Computed values

r2SCAN gives N substituting for O in B1 MgO (in its lowest form at each charge) (remark: the supercell may bias an open shell's anisotropy; not checked against measurements) a lowest principal value of the elastic dipole (positive if it expands the crystal) (charge 0) of -0.8 eV, a middle principal value of the elastic dipole (positive if it expands the crystal) (charge 0) of 5.2 eV and a highest principal value of the elastic dipole (positive if it expands the crystal) (charge 0) of 5.2 eV. DD-r²SCAN predicts that a defect pair of F substituting for O and the H interstitial in cubic Sc2O3 (in its lowest form at each charge) (remark: not checked against measurements) has a lowest principal value of the elastic dipole (positive if it expands the crystal) (charge 0) of 3.5 eV, a middle principal value of the elastic dipole (positive if it expands the crystal) (charge 0) of 4.9 eV and a highest principal value of the elastic dipole (positive if it expands the crystal) (charge 0) of 6.4 eV. HSE06 predicts that Fe substituting for Hf in monoclinic HfO2 (in its lowest form at each charge) (remark: the supercell may bias an open shell's anisotropy; not checked against measurements) has a lowest principal value of the elastic dipole (positive if it expands the crystal) (charge -2, Fermi level at the valence band top) of -0.1 eV, a middle principal value of the elastic dipole (positive if it expands the crystal) (charge -2, Fermi level at the valence band top) of 0.5 eV and a highest principal value of the elastic dipole (positive if it expands the crystal) (charge -2, Fermi level at the valence band top) of 9.1 eV. r2SCAN gives a defect pair of S substituting for O and a vacant O site in sapphire (Al2O3) (in the lowest form on its migration path) (remark: a rival form or path lies close; not checked against measurements) a lowest principal value of the elastic dipole (positive if it expands the crystal) (charge +2, Fermi level at the valence band top) of 12.3 eV, a middle principal value of the elastic dipole (positive if it expands the crystal) (charge +2, Fermi level at the valence band top) of 21.6 eV and a highest principal value of the elastic dipole (positive if it expands the crystal) (charge +2, Fermi level at the valence band top) of 43.7 eV.